Simulation summary

Compound & Space group & System & Functional & Result \\
\hline
aluminium nitride & - & defect pair of substitutional Ge on the Al site and substitutional Zn on the Al site, +1 charge state, S = 1/2, symmetry close to C1 & r2SCAN on HSE06 geometries & total aluminum spin population 0.00 electrons; total germanium spin population 0.00 electrons; total nitrogen spin population 0.94 electrons; total zinc spin population 0.06 electrons \\
theta-aluminium oxide & C2/m & defect pair of substitutional Si on the Al site and an O-site vacancy, defect charge 0, electron spin 1/2, Al site with 4 Al–O bonds averaging 1.77 Å and O site with 3 O–Al bonds averaging 1.79 Å, symmetry approx. C1 & PBEsol on HSE06 geometries & total aluminum spin population 0.51 electrons; total oxygen spin population 0.33 electrons; total silicon spin population 0.16 electrons \\